DFT results

| Formula | Symmetry | Case | Functional | Remark | Strain normal to the (001) plane [%] |
|---|---|---|---|---|---|
| Sr3Hf2ZrO9 | P4/mmm | -3% biaxial strain in the (001) plane | DFT (r2SCAN) | - | 1.450 |
| tetragonal Cr2Tl | I4/mmm | ε_biax = -3% in the (001) plane | DFT (PBEsol) | - | 5.413 |
| tetragonal Na2TaNbO6 | P4/mmm | ε_biax = -3% in the (001) plane | DFT (PBE) | - | 1.090 |
| tetragonal PtNiGa2 | P4/mmm | ε_biax = +2.4% in the (001) plane | DFT (PBEsol) | - | -3.779 |
| Y3Ge6N11 | P4bm | +0.5% biaxial strain in the (001) plane | DFT (PBEsol) | - | -0.058 |
| tetragonal Sr2TiNbO6 | I4/m | ε_biax = +1.5% in the (001) plane | DFT (PBEsol) | - | -0.876 |
| defect chalcopyrite CdAl2Te4 | I-4 | -1.5% biaxial strain in the (001) plane | DFT (LDA) | - | 1.624 |
| tetragonal Sn2P | I4_1/amd | ε_biax = +1.5% in the (001) plane | DFT (PBEsol) | - | -1.062 |
| tetragonal RuCoSi2 | P4/mmm | ε_biax = +1.5% in the (001) plane | DFT (PBEsol) | - | -0.931 |
| tetragonal ZrTiO4 | I-4m2 | ε_biax = +2% in the (001) plane | DFT (PBEsol) | - | -2.515 |
| tetragonal LiAg3 | I4/mmm | ε_biax = +1% in the (001) plane | DFT (PBEsol) | - | -1.350 |
| alpha-SnO | P4/nmm | ε_biax = +1.6% in the (001) plane | PBE+D3(BJ) | - | -1.130 |
| MgHgS2 | P-4m2 | -1.2% biaxial strain in the (001) plane | DFT (PBEsol) | - | 1.889 |
| MnFePd6 | P4/mmm | +0.75% biaxial strain in the (001) plane | DFT (PBEsol) | - | -0.949 |
| tetragonal Cu6InSn | P4/mmm | ε_biax = -0.5% in the (001) plane | DFT (PBE) | - | 0.573 |
| tetragonal BaCaW2O8 | I-4 | ε_biax = -0.5% in the (001) plane | DFT (PBEsol) | - | 0.510 |
| tetragonal SrCaRu2O6 | I-42m | ε_biax = +2.4% in the (001) plane | DFT (PBE) | - | -4.288 |
| MnFeNi6 | P4/mmm | -1% biaxial strain in the (001) plane | DFT (PBE) | - | 1.094 |
| tetragonal WCu | P4/mmm | ε_biax = -3% in the (001) plane | DFT (PBEsol) | - | 4.137 |
| HfNbO4 | P-4m2 | -2% biaxial strain in the (001) plane | DFT (PBE) | - | 1.153 |
| tetragonal Hf2Zr3O10 | I4/mmm | ε_biax = +2.4% in the (001) plane | DFT (PBEsol) | - | -0.845 |
| GeHf5N8 | I-4 | +2% biaxial strain in the (001) plane | DFT (PBE) | - | -0.844 |
| tetragonal CuInGeS4 | I-4 | ε_biax = +1.2% in the (001) plane | DFT (PBE) | - | -1.373 |
| tetragonal KInSe2 | I-42d | ε_biax = -1% in the (001) plane | DFT (PBE) | - | 2.256 |
| TiVO4 | I41md | +1.5% biaxial strain in the (001) plane | DFT (PBEsol) | - | -1.083 |
| tetragonal Na2MgZnAs2 | P-4m2 | ε_biax = +2% in the (001) plane | DFT (PBEsol) | - | -1.183 |
| tetragonal SrPbZr2O6 | I-42m | ε_biax = +3% in the (001) plane | DFT (PBEsol) | - | -1.613 |
| Hf2NiCu | Amm2 | -0.5% biaxial strain in the (001) plane | DFT (PBEsol) | doubtful | 0.427 |
| tetragonal Mn3FeNi4 | P4/mmm | ε_biax = -1% in the (001) plane | DFT (PBEsol) | - | 1.668 |
| tetragonal CsY2CAs | P4mm | ε_biax = +1% in the (001) plane | DFT (PBE) | - | -0.599 |
| tetragonal NaLi2CuTiSe4 | P-42m | ε_biax = -1% in the (001) plane | DFT (PBE) | - | 0.623 |
| TiAuCu2 | P4/mmm | -2% biaxial strain in the (001) plane | DFT (PBEsol) | - | 3.057 |